First-principles data

PBEsol predicts that ScRhNiHg [F-43m] (remark: without LO-TO splitting) has a highest optical phonon frequency at Γ of 216 1/cm.
PBEsol predicts that CsMg4PAs2 [P4/mmm] (+1% (100) biaxial strain) (remark: without LO-TO splitting) has a highest optical phonon frequency at Γ of 314 1/cm.
r2SCAN gives Pb3Zn2Te5 [I-4m2] (remark: without LO-TO splitting) a highest optical phonon frequency at Γ of 168 1/cm.
PBEsol gives In2Ga3Al2P7 [R3m] (remark: without LO-TO splitting) a highest optical phonon frequency at Γ of 451 1/cm.
PET-OMAD-S (machine-learned potential) predicts that ordered Si0.5Ge0.125Sn0.375 [Pmm2] (at 2 GPa) (remark: without LO-TO splitting) has a highest optical phonon frequency at Γ of 454 1/cm.
r2SCAN gives Al2CO [R-3m] (at 3 GPa) (remark: without LO-TO splitting) a highest optical phonon frequency at Γ of 804 1/cm.
PBEsol gives SrLaPd2Sb2 [P-3m1] (remark: without LO-TO splitting) a highest optical phonon frequency at Γ of 199 1/cm.
r2SCAN gives BaSr2CaTe4 [P2/m] (+0.5% (100) biaxial strain) (remark: without LO-TO splitting) a highest optical phonon frequency at Γ of 165 1/cm.
PBEsol gives SrLaAuSTe2 [Cmcm] (+0.8% (001) biaxial strain) (remark: without LO-TO splitting) a highest optical phonon frequency at Γ of 244 1/cm.
PET-MAD-S 1.6 (machine-learned potential) predicts that In4As2PSb [I-4] (+2% equibiaxial strain in (001), other strain components zero) (remark: without LO-TO splitting) has a highest optical phonon frequency at Γ of 275 1/cm.
PBEsol gives In3SbSe2 [I4/mmm] (ε_[110] = +1.6%, uniaxial) (remark: without LO-TO splitting) a highest optical phonon frequency at Γ of 154 1/cm.
PET-MAD-S 1.6 (machine-learned potential) gives GaAlBAs3 [Imm2] (remark: without LO-TO splitting) a highest optical phonon frequency at Γ of 585 1/cm.
PBEsol gives Ag3VTe4 [P-43m] (remark: without LO-TO splitting) a highest optical phonon frequency at Γ of 256 1/cm.
PET-OMat-S (machine-learned potential) predicts that NiSn [P63/mmc] (on the lattice of IrSn) (remark: without LO-TO splitting) has a highest optical phonon frequency at Γ of 154 1/cm.
HSE06 predicts that Ti2CoAl3 [R-3m] (with the lattice vectors of Ti2AgAl3) (remark: without LO-TO splitting) has a highest optical phonon frequency at Γ of 472 1/cm.
PBEsol predicts that RuPt2 [Immm] (remark: without LO-TO splitting) has a highest optical phonon frequency at Γ of 182 1/cm.
PBEsol gives ordered SnS0.4Se0.6 [R-3m] (remark: without LO-TO splitting) a highest optical phonon frequency at Γ of 218 1/cm.
PBEsol gives RhPt2Sn2 [P-3m1] (remark: without LO-TO splitting) a highest optical phonon frequency at Γ of 195 1/cm.
PBEsol gives PdCuZnAl [F-43m] (remark: without LO-TO splitting) a highest optical phonon frequency at Γ of 269 1/cm.
r2SCAN gives Rb4AuCl3 [Cmmm] (with the lattice vectors of Rb4AuBr3) (remark: without LO-TO splitting) a highest optical phonon frequency at Γ of 115 1/cm.
HSE06 gives TaNi2Ag [P4/mmm] (remark: without LO-TO splitting) a highest optical phonon frequency at Γ of 217 1/cm.
PBEsol predicts that KCdSbI5Br [P1] (remark: without LO-TO splitting) has a highest optical phonon frequency at Γ of 155 1/cm.
r2SCAN gives BeSn2ZnTe4 [C2/m] (remark: without LO-TO splitting) a highest optical phonon frequency at Γ of 277 1/cm.
HSE06 predicts that Ba3SrZn2P2Sb2 [Pm] (remark: without LO-TO splitting) has a highest optical phonon frequency at Γ of 346 1/cm.
r2SCAN predicts that Mg3CdO4 [Pmmm] (remark: without LO-TO splitting) has a highest optical phonon frequency at Γ of 596 1/cm.
PET-OMAD-S (machine-learned potential) predicts that NaLiSrBr4 [Cm] (at 3 GPa) (remark: without LO-TO splitting) has a highest optical phonon frequency at Γ of 275 1/cm.
PBEsol predicts that NbNi4Ga [C2/m] (+2% (010) biaxial strain) (remark: without LO-TO splitting) has a highest optical phonon frequency at Γ of 292 1/cm.
PBEsol predicts that delta-WC (+3% (11-20) biaxial strain) (remark: without LO-TO splitting) has a highest optical phonon frequency at Γ of 585 1/cm.
PET-MAD-S 1.6 (machine-learned potential) predicts that ordered Si1.5Ge0.5C3 [Cm] (-1.5% (100) biaxial strain) (remark: without LO-TO splitting) has a highest optical phonon frequency at Γ of 1001 1/cm.
HSE06 gives Ag2Ga2S3Te [C2] (-1.5% (001) biaxial strain) (remark: without LO-TO splitting) a highest optical phonon frequency at Γ of 356 1/cm.
WC predicts that CsNaHgSe2 [I-4m2] (remark: without LO-TO splitting) has a highest optical phonon frequency at Γ of 228 1/cm.
SevenNet-l3i5 (machine-learned potential) gives HfPtCu2 [P4/mmm] (remark: without LO-TO splitting) a highest optical phonon frequency at Γ of 173 1/cm.